Rb2P3 [Fmmm], neutral interstitial H atom, 30 atoms/cell by r²SCAN => net spin moment of the cell 1 μB, largest spin moment on one atom 0.129 μB